Simulation summary

According to DFT (r2SCAN), an In atom (with a share of the trapped electrons; neighbours O at 2.06, 2.15 and 2.15 Å; nearest metal In at 2.74 Å; 4.9 Å from the defect) at interstitial H (charge -1; as a hydroxyl; nearest metals Zn at 2.5 Å, In at 2.5 Å, In at 2.7 Å, In at 2.8 Å and In at 3.0 Å) in amorphous In-Ga-Zn oxide (In:Ga:Zn = 4:1:1) (remark: such values missed their lab check, which had only other elements; a learned potential made the glass; metals trap two of the electrons, and in HSE06 such forms are almost never as stable as charge +1; includes a lasting rearrangement of the glass) has a ¹¹⁵In nuclear quadrupole coupling constant (C_Q) of -344 MHz and an asymmetry parameter of the nuclear quadrupole interaction of 0.65.

According to ωB97X-D3(BJ), the product complex of the gas-phase ligand exchange GaH(CH3)2 + AlH3 → GaH2(CH3) + AlH2(CH3) (singlet) has an Al–C distance (bond formed in the reaction) of 1.95 angstrom and a MBO(Al–C) for the bond formed during the reaction of 1.10.

At the PBEsol ΔSCF on r²SCAN+rVV10 geometries level, an O atom (in C7H12NOZr; bonded to H and Zr) of the adsorbed product of the step O-Zr(C5H5)(NMe2)2* + H2O → O-Zr(C5H5)(NMe2)(OH)* + HNMe2 (earlier: ZrCp(NMe2)3 binds at O-H and loses NMe2 as HNMe2) on amorphous InGaZnO4 with 6.9 OH per nm² (coverage 0.86 per nm²) (remark: its lab check passed, but had no case like this; one small patch, and a learned potential made the glass; the surface is metastable, as it has a lower form; the product may have lower forms) shows an O 1s binding energy (referenced to the vacuum level of the adsorbate-free surface, calibrated to one measured line) of 535.71 eV and a ΔBE(O 1s) vs. the substrate peak of 1.07 eV.

According to rev-vdW-DF2, CHCHCHCC adsorbed on Ir(100) has a shortest adsorbate-to-substrate C–Ir bond distance of 1.98 angstrom, a longest intra-adsorbate C-C bond length of 1.46 angstrom and a d(C–H) in the adsorbate of 1.10 angstrom.